DFT results

| Crystal | Symmetry | System | Method | Electron work function [eV] |
|---|---|---|---|---|
| (110)-oriented tetragonal CaMgAu$_2$ surface | P4/mmm | d$_{slab}$ = 4.8 Å | r2SCAN+SOC | 3.13 |